{"compound": "LiMgRhSi", "space_group": "F-43m", "method": "r2SCAN meta-GGA", "formation energy [eV/atom]": -0.53}
{"compound": "NdOBr (neodymium oxide bromide)", "space_group": "P4/nmm", "method": "r2SCAN meta-GGA", "formation energy [eV/atom]": -3.17}
{"compound": "TlHg3TiTa3O14", "space_group": "R-3m", "method": "r2SCAN+rVV10", "formation energy [eV/atom]": -2.18}
{"compound": "I3LaSe2Sn2", "space_group": "Cmcm", "method": "r2SCAN meta-GGA", "formation energy [eV/atom]": -1.10}
{"compound": "ZnAlReO3N", "space_group": "P-4m2", "method": "r2SCAN meta-GGA", "formation energy [eV/atom]": -1.90}
{"compound": "N4NbSi2", "space_group": "P-6m2", "method": "r2SCAN meta-GGA", "formation energy [eV/atom]": -1.15}
{"compound": "C10CaThY6", "space_group": "Pm", "method": "r2SCAN meta-GGA", "formation energy [eV/atom]": -0.41}
{"compound": "Ag2CsS2", "space_group": "I4/mmm", "method": "r2SCAN meta-GGA", "formation energy [eV/atom]": -0.51}